First-principles data

## ordered Ga$_{0.6}$Al$_{0.4}$P in C2, No. 5
HSE results
lattice constant a: 12.23 Å
b lattice parameter: 5.470 Å
lattice constant c: 8.648 Å
volumetric mass density: 3.393 g/cc
nearest-neighbor distance averaged over all atoms: 2.368 Å
interaxial angle β in the conventional cell: 135.0 °